With a mean-field microkinetic model on r2SCAN+rVV10//rev-vdW-DF2 (worse than guessing on published processes), we obtain for thermal ALD of ruthenium on Ru(0001) with Ru(CH2CHCHCH2)(CO)3 as the precursor, followed by O2 and then NH3 (doses: 10 Pa for 2 s then 100 Pa for 10 s then 100 Pa for 10 s, with 5 s purges) (remark: this model missed its lab check; the precursor already loosens a ligand as it lands; the model has no sink for the precursor's carbon, so any that stays limits growth) a lower limit of the ALD temperature window (scanned from 50 to 400 °C) of 150 °C.